Simulation summary

With DFT (LDA), we obtain for a 5-layer stack of WS2 in AbA BaB CbC BcB CbC stacking (stacking listed bottom to top, anions in uppercase) (remark: not checked against measurements; the LDA lacks long-range dispersion) an interlayer adhesion energy per interface of 12.53 meV/Å².
Calculations on the reaction 7/2 IrSi(s) + Ir(acac)(CO)2(g) → 3/2 Ir3Si(s) + 2 SiO2(s) + 21/4 C(s) + 7/4 CH4(g) (acac: acetylacetonate) with optB88-vdW//rev-vdW-DF2 (remark: this method missed its lab check, putting depositions too far uphill) yield an E$_{elec}$(products) − E$_{elec}$(reactants) of -10.16 eV, a ΔG at 200 °C with each gas at 1 bar of -9.80 eV, a ΔG at 300 °C with each gas at 1 bar of -9.72 eV and a ΔG at 400 °C with each gas at 1 bar of -9.62 eV.
With ωB97M-V without VV10//ωB97X-D3(BJ), we obtain for gaseous OtBu (name: tert-butoxyl radical) (remark: not checked against measurements) an isotropic static electronic polarizability of 8.60 Å³.
With ωB97M-V//r2SCAN+rVV10, we obtain for the reaction [C2H3O2]* + Hf(MeCp)2Me(OMe) → Me* + [C2H3O2]Hf(MeCp)2(OMe) (Hf(MeCp)2Me(OMe) = methoxo(methyl)bis(methylcyclopentadienyl)hafnium) at a full inhibitor layer of acetic acid (bound by AcOH + OH* → C2H3O2* + H2O; 3.4 per nm²) on a-SiO$_2$ with a surface OH coverage of 4.1 per nm² (surface cell area 1.45 nm²) (remark: not checked against measurements; one patch of a glass that a learned potential made; the separated products may be too high; the slab has a lower form) an energy of the separated products relative to the separated reactants of -0.62 eV.